AgMg2Pt (space group P4/mmm)
functional: LAK
remark: doubtful
density of electronic states g(E) within roughly 0.2 eV on either side of the Fermi level: 0.311 states/eV per atom

Ga2NbRh3 (space group P4/mmm)
functional: HSEsol
density of electronic states g(E) within roughly 0.2 eV on either side of the Fermi level: 0.261 states/eV per atom
shear modulus (VRH average): 109.3 GPa
aggregate Young's modulus Y (VRH): 285.9 GPa
elastic constant C11: 384.8 GPa
elastic constant C12: 173.3 GPa
elastic constant C13: 183.0 GPa

B2 MnNi (space group Pm-3m)
functional: r2SCAN
density of electronic states g(E) within roughly 0.2 eV on either side of the Fermi level: 0.533 states/eV per atom
average vF: 4.160 10⁵ m/s
degree of spin polarisation around EF: -39.80 %
largest atomic spin magnetic moment: 3.879 μ_B

RuZn2Zr (space group P4/mmm)
functional: r2SCAN
density of electronic states g(E) within roughly 0.2 eV on either side of the Fermi level: 0.554 states/eV per atom
average vF: 5.075 10⁵ m/s
Drude plasma energy ħω_p averaged over directions: 5.884 eV
in-plane Drude plasma frequency: 6.341 eV
Drude ħω_p (c-axis component): 4.843 eV
ρ0λ averaged over transport directions: 9.278 10⁻¹⁶ Ω m²

WAg5 (space group R32)
functional: PBEsol
density of electronic states g(E) within roughly 0.2 eV on either side of the Fermi level: 0.983 states/eV per atom
shear modulus (VRH average): 42.73 GPa
aggregate Young's modulus Y (VRH): 117.2 GPa
elastic constant C11: 238.2 GPa
elastic constant C12: 129.3 GPa
elastic constant C13: 101.2 GPa

NZr2 (space group P4_2/mnm)
functional: r2SCAN
density of electronic states g(E) within roughly 0.2 eV on either side of the Fermi level: 0.430 states/eV per atom
shear modulus (VRH average): 80.60 GPa
aggregate Young's modulus Y (VRH): 211.1 GPa
elastic constant C11: 235.3 GPa
elastic constant C12: 201.4 GPa
elastic constant C13: 101.7 GPa

MgScCu2 (space group Fm-3m), +2% biaxial strain in the (111) plane
functional: PBEsol
density of electronic states g(E) within roughly 0.2 eV on either side of the Fermi level: 0.701 states/eV per atom
average vF: 4.804 10⁵ m/s
total energy per atom referenced to zero strain: 7.091 meV per atom
average in-plane stress (tensile positive): 3.445 GPa

HfPtS6W (space group P3m1)
functional: PBEsol+SOC
density of electronic states g(E) within roughly 0.2 eV on either side of the Fermi level: 0.194 states/eV per atom

CrMoIr8 (space group P4/m)
functional: r2SCAN+rVV10
density of electronic states g(E) within roughly 0.2 eV on either side of the Fermi level: 0.771 states/eV per atom
degree of spin polarisation around EF: 10.16 %
largest atomic spin magnetic moment: 2.504 μ_B

Mg2Si3 (space group Pnnm)
functional: TPSS
remark: doubtful
density of electronic states g(E) within roughly 0.2 eV on either side of the Fermi level: 0.462 states/eV per atom

CoHf2V3 (space group R-3m)
functional: HSE06
density of electronic states g(E) within roughly 0.2 eV on either side of the Fermi level: 0.289 states/eV per atom
shear modulus (VRH average): 72.49 GPa
aggregate Young's modulus Y (VRH): 192.0 GPa
elastic constant C11: 263.2 GPa
elastic constant C12: 120.9 GPa
elastic constant C13: 151.7 GPa

A15 Nb3Si (space group Pm-3n)
functional: PBEsol
density of electronic states g(E) within roughly 0.2 eV on either side of the Fermi level: 1.312 states/eV per atom

Al2GaMg2 (space group P2/m)
functional: mBEEF
density of electronic states g(E) within roughly 0.2 eV on either side of the Fermi level: 0.384 states/eV per atom

At3Ga2 (space group I4_1/amd), ε_biax = +0.75% in the (110) plane
functional: HSE06
remark: doubtful
density of electronic states g(E) within roughly 0.2 eV on either side of the Fermi level: 0.104 states/eV per atom

Ag3La2Zn (space group Cm)
functional: LDA
density of electronic states g(E) within roughly 0.2 eV on either side of the Fermi level: 0.797 states/eV per atom

Mn2RuTi2 (space group R-3m)
functional: PBEsol
density of electronic states g(E) within roughly 0.2 eV on either side of the Fermi level: 1.302 states/eV per atom
degree of spin polarisation around EF: 25.38 %
shear modulus (VRH average): 54.65 GPa
aggregate Young's modulus Y (VRH): 150.6 GPa
elastic constant C11: 264.1 GPa
elastic constant C12: 172.7 GPa